Computed values

Within HSEsol, SnAu4Pd (P-1) is found to have a volume per atom of 17.2 A^3/atom.

ordered Hg0.6Zn0.4Te (I-4m2) (+2.4% [001] uniaxial strain, lateral dimensions fixed) was studied in r²SCAN (remark: without LO-TO splitting), where its highest-frequency Γ mode without LO–TO splitting equals 176 cm-1.

Within r2SCAN+SOC, Ag4SnSb (P4/mmm) is found to have an E_f of 0.11 eV/atom.

SnHgS2 (R-3m) was studied in r2SCAN+rVV10+SOC, where its E_f equals -0.34 eV/atom.

CuGa2AsSe2 (I-4m2) was studied in GW (G0W0@r2SCAN), where its computed band-gap energy equals 0.43 eV.

TiS2 (Cm) was studied in PBEsol+DMFT, where its largest paramagnetic-state d-shell local moment at long times equals 0.033 μ_B and its maximum instantaneous local moment of a d shell equals 1.450 μ_B.

GaCl2I (C2/m) was studied in DD-RSH-CAM, where its computed band-gap energy equals 5.96 eV.

Within PBEsol+D3(BJ), ordered In0.5Al0.25Ga0.25S0.5Se0.5 (Pm) (remark: doubtful: it includes the strain energy of another functional's geometry) is found to have an E_f of -0.56 eV/atom.

Bi3Al3KCs2H3 (R3) was studied in HSE, where its density equals 4.812 g/cc, its average distance from each atom to its closest neighbor equals 2.228 angstrom, its cell length a equals 7.850 angstrom, its c equals 19.71 angstrom, its average distance from Cs to its 3 nearest neighbors equals 2.901 angstrom and its average distance from K to its 3 nearest neighbors equals 2.693 angstrom.

SnCd4Se5 (I4/mmm) (uniaxial strain ε = +2% along [110]) was studied in r²SCAN (remark: without LO-TO splitting), where its highest-frequency Γ mode without LO–TO splitting equals 168 cm-1.

AlZr2Hf (P4/mmm) was studied in MS2 (remark: doubtful: it includes the strain energy of another functional's geometry), where its E_f equals -0.28 eV/atom.

TiNbAl2 (Pmn21) was studied in PET-OMAD-S (machine-learned potential), where its volume per atom equals 16.1 A^3/atom.